DFT results

r2SCAN+rVV10 run on C18H12N2S2 in C2 finished: computed smallest direct band-gap energy Eg,dir = 3.26 eV
r2SCAN+U run on SrLaMnRuO6 in Pc finished: dNN(Ru–O) = 1.95 Å, dNN(Mn–O) = 2.09 Å, dNN(La–O) = 2.41 Å, dNN(Sr–O) = 2.48 Å